At the r²SCAN-D4//ωB97X-D3(BJ) level, the gas-phase EI fragmentation GeH(OH)₂ + e⁻ → [Ge(OH)₂]⁺ + H + 2e⁻ (remark: not checked against measurements) shows a thermochemical threshold energy at 0 K of 10.72 eV.
According to CCSD(T)//ωB97X-D3(BJ), the gas-phase dissociative ionization e⁻ + InMe2(iPr) → InMe(iPr) + CH3⁺ + 2 e⁻ (remark: not checked against measurements) has a thermochemical threshold energy at 0 K of 12.48 eV.
At the PBE0-D3(BJ)//ωB97X-D3(BJ) level, dissociative electron capture by gaseous SiHFCl₂ to give SiHFCl⁻ and atomic chlorine (remark: not checked against measurements) shows a thermochemical threshold energy at 0 K of 2.81 eV.
According to ωB97M-V//ωB97X-D3(BJ), the gas-phase electron-impact dissociative ionization InBr + e⁻ → Br⁺ + In + 2e⁻ (remark: not checked against measurements) has a thermochemical threshold energy at 0 K of 15.49 eV.